Computed values

r2SCAN+rVV10 predicts that AgHg2BSe4 (I-4) has a F_vib including zero-point energy at 50 K of 28 meV atom⁻¹, a F_vib including zero-point energy at 100 K of 20 meV atom⁻¹, a F_vib including zero-point energy at 200 K of -8 meV atom⁻¹, a F_vib including zero-point energy at 298 K of -47 meV atom⁻¹, a F_vib including zero-point energy at 600 K of -208 meV atom⁻¹ and a F_vib including zero-point energy at 1000 K of -480 meV atom⁻¹. r2SCAN+rVV10 predicts that Ba2Bi2S5 (C2/m) has a max. phonon frequency of 305 cm^-1, an ωLO,max at Γ of 285 cm^-1, an arithmetic mean of the phonon frequencies of 135 cm^-1, an equivalent Debye temperature for the first phonon frequency moment of 260 K, a maximum phonon gap of 0 cm^-1 and a zero-point energy of 25.2 meV atom⁻¹. DFT-r2SCAN predicts that YSiF7 (P21) has an ε_inf of 2.10, an ionic part of the relative permittivity of 4.15, a refractive index of 1.45, a birefringence of 0.012, a below-gap reflectance of 0.034 and an electronic part of the polarisability (αel) of 7.14 Å³ per formula unit. r2SCAN + spin-orbit coupling predicts that conduction electrons in tin sesquioxide (R-3) has a Seebeck coefficient α for a doping density of 1e+18/cm³ at 900 K of -794 μV/K, a Seebeck coefficient α for a doping density of 1e+19/cm³ at 900 K of -596 μV/K, a Seebeck coefficient α for a doping density of 1e+20/cm³ at 900 K of -397 μV/K and a Seebeck coefficient α for a doping density of 1e+21/cm³ at 900 K of -199 μV/K. DFT-r2SCAN predicts that RuSbO4 (P21/c) (at 600 K) has a heat-carrier mean free path (median) of 43 nm, a median heat-carrier speed of 3.9 km/s and a median relaxation time of heat-carrying phonons of 9.9 ps. r2SCAN + spin-orbit coupling predicts that conduction electrons in MgHgSi2As4 (I-4) has a Seebeck coefficient α for a doping density of 1e+18/cm³ at 600 K of -375 μV/K, a Seebeck coefficient α for a doping density of 1e+19/cm³ at 600 K of -213 μV/K and a Seebeck coefficient α for a doping density of 1e+20/cm³ at 600 K of -104 μV/K. DFT-r2SCAN predicts that Ni3In2Sn (P6/mmm) has an energy below which phonons contribute half of the electrical resistivity at 77 K of 15 meV. r2SCAN and HSE06 gives copper tungstate (P-1) a max. polar LO freq. of 1034 cm^-1.